r²SCAN predicts that MoAl2As2S2 [R3m] has a compression modulus of 33 GPa.

r²SCAN gives Be2SiC2 [P42/nmc] a compression modulus of 199 GPa.

r²SCAN gives B8 Mg1 Sc3 [P6/mmm] a compression modulus of 182 GPa.

r2SCAN+rVV10 gives B2 S9 Se6 W6 [P31m] a compression modulus of 49 GPa.